Computed values

- CdSn₂CuO₄ [P4mm, No. 99]: optB88-vdW (remark: doubtful: it includes the strain energy of another functional's geometry) formation energy -1.04 eV/atom
- Ti₂PdNiSi₄ [Pm, No. 6]: PET-OMat-S (machine-learned potential) formation energy -0.45 eV/atom
- In₂Ga₃AlSb₆ [P3m1, No. 156]: DFT (PBE) formation energy -0.14 eV/atom
- CdIn₂SiO₆ [I4/m, No. 87]: DFT (r2SCAN) (remark: doubtful: it includes the strain energy of another functional's geometry) formation energy -1.69 eV/atom
- ordered Mg₀.₅Hg₀.₅Se₀.₅Te₀.₅ [Pmm2, No. 25]: PET-OMat-S (machine-learned potential) formation energy -0.60 eV/atom
- Pb₅ZnS₄Se₂ [C2/m, No. 12]: SevenNet-l3i5 (machine-learned potential) formation energy -0.51 eV/atom
- BTaC2 [P63mc]: optB88-vdW (remark: doubtful: it includes the strain energy of another functional's geometry) formation energy 0.44 eV/atom
- FePtNi₂ [Pmma, No. 51]: PET-OMat-S (machine-learned potential) formation energy -0.15 eV/atom
- MnTi2PbO6 [R3]: WC (remark: doubtful: it includes the strain energy of another functional's geometry) formation energy -2.36 eV/atom
- Ru₄Ge₃C [R3, No. 146]: PET-OMat-S (machine-learned potential) formation energy 0.05 eV/atom
- Mn₂Fe₄CdPb [R3̄m, No. 166]: DFT (PBEsol) (remark: doubtful: it includes the strain energy of another functional's geometry) formation energy 0.47 eV/atom
- La₂NiLiSb₄ [P4̄m2, No. 115]: AM05 (remark: doubtful: it includes the strain energy of another functional's geometry) formation energy -0.83 eV/atom
- MoSSe [P6₃mc, No. 186]: DFT-LDA formation energy -0.92 eV/atom
- NiCo2S4 [Fd-3m]: RPBE formation energy -0.44 eV/atom
- YSc₂AlN₄ [C2, No. 5]: WC (remark: doubtful: it includes the strain energy of another functional's geometry) formation energy -1.94 eV/atom
- MoAg [R3̄m, No. 166]: MACE-MPA-0 (machine-learned potential) formation energy 0.54 eV/atom
- MnCo₃ [P4/mmm, No. 123]: SevenNet-l3i5 (machine-learned potential) formation energy 0.05 eV/atom
- NbW₂MoSe₈ [P3m1, No. 156]: r2SCAN+rVV10 (remark: doubtful: it includes the strain energy of another functional's geometry) formation energy -0.71 eV/atom
- HgGaAl₄Se₈ [F4̄3m, No. 216]: DFT (PBEsol) formation energy -0.67 eV/atom
- WZrSe₂Te₂ [P3m1, No. 156]: vdW-DF2 (remark: doubtful: it includes the strain energy of another functional's geometry) formation energy -0.44 eV/atom
- rhombohedral Cr₂Se₃: PET-OMat-S (machine-learned potential) formation energy -0.52 eV/atom [experiment: Cr2Se3 (γ): formation enthalpy = -246.7 kJ/mol (298 K)]
- HfTa [P3̄m1, No. 164]: rSCAN formation energy 0.26 eV/atom
- YIn2AlO6 [R3]: DFT-LDA (remark: doubtful: it includes the strain energy of another functional's geometry) formation energy -2.77 eV/atom
- LiZnH₂ [P4/mmm, No. 123]: DFT (r2SCAN) formation energy -0.03 eV/atom